amorphous InGaZnO4 (cooled at 3 K/ps), In atom (bonded to 6 O at 2.10 to 2.44 Å), defect-free, quenched sample 4; LAK on r2SCAN geometries (remark: such values missed their lab check, which had only other elements; a learned potential made the glass); QCC C_Q for In-115: 327 MHz
atomic O adsorbed on α-cristobalite SiO2(101) with 4.9 Cl per nm², 0.61 adsorbates per nm²; ωB97M-V//r2SCAN+rVV10 (remark: not checked against measurements; at best metastable, as a reacted form is lower in r2SCAN+rVV10; a bond of the surface opens); energy of adsorption, negative when adsorption is favorable: -0.77 eV; adsorption energy with respect to 1/2 O2(g): 1.91 eV